Calculated properties

## Cs3KAg2Sb2 (Pm), +1.5% biaxial strain in the (001) plane
HSE06@PBE results
theoretical bandgap: 1.61 eV

## CoNi3Si4 (Pm), at 8 GPa
GGA-PBE results
DOS within ~0.2 eV of E$_{F}$: 0.284 states/eV per atom

## AlLaGe (I4$_{1}$md)
AM05 results
formation enthalpy: -0.72 eV per atom

## NaTiNBr (R3m), -1.5% biaxial strain in the (0001) plane
GGA-PBEsol results
volume per atom: 15.5 Å^3/atom

## CuAu-ordered GaP$_{0.5}$As$_{0.5}$ (P-4m2)
PET-OMAD-S+D3(BJ) (machine-learned potential) results
Hill shear modulus: 39.76 GPa
E$_{VRH}$: 101.5 GPa
second-order elastic constant C$_{11}$: 137.7 GPa
second-order elastic constant C$_{12}$: 30.02 GPa
second-order elastic constant C$_{13}$: 57.98 GPa
second-order elastic constant C$_{33}$: 111.3 GPa

## WSnO$_{5}$ (Pmc2$_{1}$), +2% (100) biaxial strain
GGA-PBE results
energy difference ΔE with respect to the unstrained lattice: 4.360 meV per atom
mean in-plane normal stress in the tension-positive convention: 2.038 GPa

## AuCuSn2 (P3m1), -3.6% biaxial strain in the (0001) plane, other dimensions held
r2SCAN meta-GGA results
average nearest-neighbor distance: 2.621 Å
shortest Au nearest-neighbour distance: 2.631 Å
largest Au–ligand distance in the first coordination shell: 2.887 Å

## SnAgAu$_{2}$ (P-6m2)
DFT-LDA results
DOS within ~0.2 eV of E$_{F}$: 0.469 states/eV per atom
mean Fermi velocity ⟨v$_{F}$⟩: 8.135 10⁵ m/s

## rhombohedral graphite (C), +1% (0001) biaxial strain
rev-vdW-DF2 results
remark: without LO-TO splitting
highest phonon wavenumber at q = 0 (without LO–TO splitting): 1497 cm^-1
observed: unstrained C (diamond, Fd-3m): highest zone-centre phonon 1332 cm⁻¹ (single crystal, T2g, Raman)

## Sc$_{2}$O$_{3}$ (P-4m2)
GGA-PBEsol results
theoretical bandgap: 1.84 eV
observed: Sc2O3 (Ia-3): band gap 5.9 eV (single crystal)

## ZnMnSe$_{2}$ (P3m1), -2.4% (11-20) biaxial strain
r2SCAN meta-GGA results
largest single-site spin moment (m$_{max}$): 4.401 μB

## NbWTe4, isolated sheet, in-plane uniaxial ε = +0.75%, ⊥ shortest lattice translation
PET-OMat-S (machine-learned potential) results
energy difference ΔE with respect to the unstrained lattice: 0.339 meV per atom
in-plane uniaxial stress (+ tensile, − compressive): 0.386 N/m